Computed values

Experiment gives TlBiS2 (R-3m) a band gap of 0.4 eV. Calculations on TlBiS2 (space group R-3m) with QSGW with the vertex yield a QP energy gap at the vertex-corrected QSGW level of 1.07 eV and an E_g^dir (QSGW + vertex) of 1.07 eV.